{"compound": "otherwise clean Si(001)-2×1", "system": "reaction AlCl2* → AlCl* + Cl* (decomposition of an adsorbed fragment; the group's Cl moves to a surface Si atom that is three or more bonds from its site) at neighbouring atoms of two dimers in one row (Si-AlCl2 and Si-Cl), simulation cell of area 2.36 nm²", "method": "HSE06-D3(BJ)//r²SCAN+rVV10", "remark": "r2SCAN+rVV10 missed its lab check on barriers; a higher saddle may lie on the way; the surface rearranged as it relaxed", "energy barrier [eV]": 0.17, "activation barrier for the reverse reaction [eV]": 0.10, "overall activation energy (maximum energy increase from any state to any later state) [eV]": 0.52}
{"compound": "NH2/NH-terminated β-Si3N4(0001) (6.0 NH2 nm⁻², 6.0 NH nm⁻²)", "system": "reaction N-Zr(NEtMe)3* + NH3 → N-Zr(NH2)(NEtMe)2* + HNEtMe (co-reactant's ligand exchange; following N-H* + Zr(NEtMe)4 → N-Zr(NEtMe)3* + HNEtMe; the grafted Zr is bonded to one NH and one NH2 of the surface), surface supercell of 1.50 nm²", "method": "rev-vdW-DF2//r²SCAN+rVV10", "remark": "r2SCAN+rVV10 missed its lab check on barriers", "E_a (relative to the adsorbed state) [eV]": 0.88, "ΔE_TS with reactants at infinite separation as reference [eV]": 0.26, "reverse reaction barrier relative to the adsorbed product state [eV]": 0.23}